Computed values

A (101)-oriented surface of tetragonal intermetallic LaTh [#123] was studied in DFT (r2SCAN) (remark: on (101), next to La), where its activation barrier Ea for dissociative adsorption of CH₄(g) calculated with the r2SCAN functional equals 0.91 eV and its r2SCAN transition-state energy for CH₄ dissociation equals 0.91 eV.
A neutral In-site vacancy (V(In)) in rhombohedral AgInSe₂ (AISe) [#166] was studied in r²SCAN+rVV10, where its net moment change per monovacancy (ΔM_vac) equals 0.00 μB.
Within DFT (r2SCAN), trigonal rubidium titanium nitride RbTi₂N₃ [#164] is found to have a cell volume per atom of 12.3 Å^3/atom.
orthorhombic lutetium yttrium aluminum oxide LuYAl₂O₆ [#31] was studied in DFT (r2SCAN), where its ΔHf equals -3.63 eV atom⁻¹.
MgTiSnO2(AsO4)2 [P-1] was studied in hybrid DFT (HSE06), where its calculated direct band gap equals 4.83 eV.
Li13InNb14O28 [R3] was studied in DFT (r2SCAN), where its net spin moment equals 0.00 μ_B/atom.
Mg2ZnBeTe4 [I-4] was studied in hybrid DFT (HSE06), where its calculated direct band gap equals 3.06 eV.
An In dopant on a Cd site (In(Cd)) in monoclinic LiCu₃Cd₆Ga₄S₁₄ [#5] was studied in derived from HSE06, and from a hydrogen-like model (on r²SCAN's band mass), and from the study of a defect (r²SCAN, against HSE06's band edges), where its formation energy of the ionized donor at the CBM equals -0.37 eV.